Compound	Space group	System	Functional	Cell volume per atom [A^3/atom]
AlGaP2	P-4m2, tetragonal	+3% uniaxial strain along [100]	rev-vdW-DF2	21.1